| Compound | Symmetry | Functional | Volume per atom [Å³/atom] |
|---|---|---|---|
| Li2BaCaP2 | P-3m1 | DFT (PBEsol) | 21 |
| ClSbTe₂Zn | C2/m, monoclinic | PET-MAD-S 1.6 (machine-learned potential) | 29 |
| AlNbTaW₅ | Pm, monoclinic | r2SCAN meta-GGA | 16 |
| AlInO₂ | I4mm, tetragonal | BLYP | 16 |